Simulation summary

formula  space group  system  functional  remark  minimum O–O nearest-neighbor distance [Å]  smallest separation between any oxygen atom and its nearest aluminum neighbour [Å]  smallest separation between any oxygen atom and its nearest cobalt neighbour [Å]  minimum Al–Al nearest-neighbor distance [Å]  smallest separation between any aluminum atom and its nearest cobalt neighbour [Å]  minimum Co–Co nearest-neighbor distance [Å]
CoAl  Pm-3m  randomly located oxygen interstitial defects (O_i), 2.8 for every 100 sites of the host lattice, starting from ferromagnetic order  PBEsol  the interstitials may not be on their most stable site  2.64  1.80  1.82  2.74  2.26  2.51